| Compound | Symmetry | Case | Functional | Remark | Result |
|---|---|---|---|---|---|
| trigonal TiSn$_4$S$_{10}$ | P$\bar{3}$m1 | - | rev-vdW-DF2 | - | hole effective mass (harmonic mean over directions) 1.357 m_0 |
| Ba5Bi2OSe | P4/mmm | - | SG4 | - | hole effective mass (harmonic mean over directions) 0.155 m_0; Voigt–Reuss–Hill shear modulus 20.08 GPa; Hill Young's modulus E$_H$ 50.62 GPa; elastic modulus C$_{11}$ 68.09 GPa; elastic modulus C$_{12}$ 19.91 GPa |
| hexagonal Pb$_8$SSe$_7$ | P$\bar{6}$m2 | - | DFT-PBEsol | - | hole effective mass (harmonic mean over directions) 0.226 m_0 |
| rhombohedral BiAlBr$_6$ | R$\bar{3}$ | - | TASK | doubtful | hole effective mass (harmonic mean over directions) 1.244 m_0 |
| C8H18N2Te4 | C2/m | - | rVV10 | - | hole effective mass (harmonic mean over directions) 1.150 m_0 |
| rhombohedral Pb$_4$CdS$_3$Se$_2$ | R3m | - | DFT-r2SCAN | - | hole effective mass (harmonic mean over directions) 0.250 m_0 |
| orthorhombic Ag$_3$ClI$_2$ | Imm2 | - | DFT-PBEsol | - | hole effective mass (harmonic mean over directions) 0.453 m_0 |
| hexagonal Hf$_2$N$_2$Se | P6$_3$/mmc | - | mBJ | - | hole effective mass (harmonic mean over directions) 0.470 m_0 |
| tetragonal V$_4$Co$_5$Sb$_5$ | I$\bar{4}$ | +1% (100) biaxial strain | WC | doubtful | hole effective mass (harmonic mean over directions) 1.644 m_0 |
| orthorhombic CaLaAuSSe$_2$ | Cmcm | - | DFT-PBEsol | - | hole effective mass (harmonic mean over directions) 0.795 m_0 |
| rhombohedral La$_2$AlInO$_6$ | R$\bar{3}$ | - | MS2 | doubtful | hole effective mass (harmonic mean over directions) 1.782 m_0 |
| tetragonal ScGeTaO$_6$ | P4$_2$nm | - | DFT-r2SCAN | - | hole effective mass (harmonic mean over directions) 1.909 m_0; Voigt–Reuss–Hill shear modulus 114.3 GPa; Hill Young's modulus E$_H$ 293.2 GPa; elastic modulus C$_{11}$ 295.3 GPa; elastic modulus C$_{12}$ 189.2 GPa |
| C16H8F6O6S2 | P-1 | at 1 GPa | N12 | doubtful | hole effective mass (harmonic mean over directions) 2.953 m_0 |
| C2ClNO | P-1 | at 1 GPa | MGGAC | doubtful | hole effective mass (harmonic mean over directions) 4.682 m_0 |
| monoclinic Na$_2$Li$_2$TiS$_2$O$_2$ | C2/m | - | TASK | - | hole effective mass (harmonic mean over directions) 0.591 m_0 |
| hexagonal NaCaLuH$_6$ | P$\bar{6}$ | +1.6% (11$\bar{2}$0) biaxial strain | PBEsol+D3(BJ) | doubtful | hole effective mass (harmonic mean over directions) 1.188 m_0 |
| rhombohedral Ga$_2$Al$_3$NP$_4$ | R3m | - | DFT (LDA) | doubtful: the gap is so narrow that the bands may be inverted | hole effective mass (harmonic mean over directions) 0.255 m_0 |
| tetragonal K$_2$TeI$_6$ | I4/m | using the K$_2$TeAt$_6$ cell parameters | DFT-PBEsol | - | hole effective mass (harmonic mean over directions) 0.653 m_0 |
| HfZrPt2AlBi | I-4 | -2% uniaxial strain parallel to [001] | DFT-r2SCAN | - | hole effective mass (harmonic mean over directions) 0.602 m_0; ΔE vs. the undeformed cell 4.061 meV per atom; longitudinal stress in uniaxial tension (+) or compression (−) -3.083 GPa |
| tetragonal Sr$_2$Sc$_2$O$_5$ | P4/mmm | -2% [100] uniaxial strain | DFT-r2SCAN | doubtful | hole effective mass (harmonic mean over directions) 1.178 m_0 |
| CaMoSe4 | I41/a, no. 88 | - | DFT-r2SCAN | - | hole effective mass (harmonic mean over directions) 0.945 m_0 |
| triclinic TlC$_4$O$_2$F$_2$ | P$\bar{1}$ | - | DFT-r2SCAN | - | hole effective mass (harmonic mean over directions) 2.775 m_0 |
| YI3 | - | sheet | DFT-PBEsol | - | hole effective mass (harmonic mean over directions) 0.675 m_0 |
| orthorhombic BaCaSn$_2$O$_6$ | Amm2 | - | DFT-r2SCAN | doubtful | hole effective mass (harmonic mean over directions) 1.351 m_0 |